crystal	case	functional	remark	isotropic part of the ¹¹⁵In hyperfine tensor [MHz]	principal ¹¹⁵In hyperfine coupling constant of least magnitude [MHz]	intermediate-magnitude principal value of the ¹¹⁵In hyperfine tensor [MHz]	¹¹⁵In hyperfine coupling tensor principal component (largest in magnitude) [MHz]
amorphous InGaZnO4 of low density (5.24 g/cm³)	In atom (neighbours O at 2.11, 2.15, 2.33 and 2.34 Å; nearest metal Ga at 2.95 Å; 1.94 Å from the defect) with the most spin in its sphere at an O vacancy (charge +1; the missing O was bonded to 1 In, 1 Ga and 2 Zn; nearest metals In at 1.9 Å, Zn at 2.3 Å, Zn at 2.4 Å, Ga at 2.7 Å and Zn at 3.6 Å)	LAK on r²SCAN geometries	not checked against measurements; a learned potential made the glass; the isotropic part lacks core polarization; this form is never the stable one in HSE06	5711	5621	5631	5882